With r2SCAN+rVV10, we obtain for substitutional gallium on the aluminum site (Ga(Al)) (site 9 of 9) in PtAgCuAl₉ (P4mm) (sublattice concentration 1/36) a substitution energy of 0.10 eV.
Calculations on substitutional iodine on the sulfur site (I(S)) (site 3 of 3) in hexagonal gallium(III) sulfide (sublattice concentration 1/18) with PBEsol yield a substitution energy of 1.43 eV.
With SevenNet-l3i5+D3(BJ) (machine-learned potential), we obtain for the (110) face of InGaSb₂ (Pmc2₁) (7.7 Å thin film) a surface energy of 0.50 J/m2.
With r2SCAN+SOC, we obtain for the (110) surface of Ag4Cu (I4/m) (13.4 Å film) a work function of 4.12 eV.
Calculations on the (110) face of zircon-type scandium vanadate (I4₁/amd) (9.6 Å thin film) with HSE06 yield a mean distance to the nearest neighbour of 1.760 Å, a distance between the film's outermost nuclei of 9.095 Å and a shortest distance between two atoms of 1.677 Å.
Calculations on the (100) face of RbAgO₂ (C2/c) (6.5 Å thin film) with vdW-DF-C09 yield a computed band gap of 1.26 eV.
Calculations on Zn₂SiF₈ (C2/m) with PET-MAD-S 1.6+D3(BJ) (machine-learned potential) yield a shear modulus (Hill average) of 28.26 GPa, a Young's modulus (Hill average) of 76.04 GPa, a Poisson's ratio (Hill average) of 0.345, a longitudinal speed of sound in a polycrystal of 5.212 km/s, a transverse speed of sound in a polycrystal of 2.532 km/s and an elastic Debye temperature of 385.1 K.
Calculations on vanadium aluminum carbide MAX phase with HISS yield a density of states within about 0.4 eV of the Fermi level of 0.411 states/eV per atom.
With r2SCAN, we obtain for Hg₂GeSiP₄ (I4̄) a volume of 21.8 Å³/atom.
With r2SCAN+D3(BJ)-ATM, we obtain for the (112̄0) face of SnHgS₂ (P3̄m1) (10.9 Å thin film) a work function of 4.60 eV.
With r2SCAN, we obtain for substitutional chlorine on the sulfur site (Cl(S)) in Cu₂ZnAsS₄ (I4̄2m) (sublattice concentration 1/16) a density of states within about 0.4 eV of the Fermi level of 0.273 states/eV per atom.
With optB88-vdW, we obtain for SrPd₄Al₈ (C2/m) a density of states within about 0.4 eV of the Fermi level of 0.288 states/eV per atom.
With LDA, we obtain for VSn₂PtS₇Te (Cm) (remark: doubtful: it includes the strain energy of another functional's geometry) a formation energy of -0.48 eV/atom.
With PBEsol, we obtain for the (110) face of Fe₂CoPt₃ (P2/m) (9.2 Å thin film) a surface energy of 2.43 J/m2.
With rMS-RPBEl, we obtain for a neutral missing mercury atom (v(Hg)) (next to 1 Se and 3 Te) in Cd₂Hg₄Se₃Te₃ (Cm) (36-atom host supercell, chemical potentials taken from the elemental phases) (remark: doubtful: it includes the strain energy of another functional's geometry) a formation energy of 1.70 eV.
With r2SCAN, we obtain for the (110) surface of GeSi3 (I-42d) (7.8 Å film, hydrogen-capped) an ionization energy of 4.80 eV.
With MACE-MPA-0 (machine-learned potential), we obtain for LaPdAgSn₂ (P4/nmm) a bulk modulus of 78 GPa.
With HSE06, we obtain for the (112̄0) face of Cd₄SnS₃Te₂ (R3m) (8.3 Å thin film) (remark: doubtful: this k-mesh is coarse for a metal) an ionization energy of 5.61 eV.
Calculations on Ba₄MnTaO₈ (Cmmm) with mBEEF yield a computed widest gap near the Fermi level of 0.897 eV and a computed gap between filled and empty levels of 0.897 eV.
Calculations on a 2D slab of In₆TeS₂Se₃ (Cm) (2-layer stack) with rVV10 yield a mean electron effective mass of 0.16 m_e.
With PBEsol, we obtain for the (112̄0) face of La₂CoAlO₆ (R3̄) (8.0 Å thin film) an electron affinity of 4.72 eV.
Calculations on the (110) face of Mg₂Si₃O₈ (C2/m) (9.4 Å thin film) with r2SCAN yield a surface energy of 1.36 J/m2.
With AM05, we obtain for famatinite-type InGa₃P₄ a computed widest gap near the Fermi level of 1.441 eV and a computed gap between filled and empty levels of 1.441 eV.
Calculations on the (001) surface of Pd2Ge3 (Pnma) (9.5 Å film) with r2SCAN yield a mean distance to the nearest neighbour of 2.467 Å, a distance between the film's outermost nuclei of 8.475 Å and a shortest distance between two atoms of 2.423 Å.